When AuCo₂AlO₄ (space group C2/m) is calculated with r2SCAN meta-GGA, the DOS within ~0.2 eV of EF is 0.299 states/eV per atom.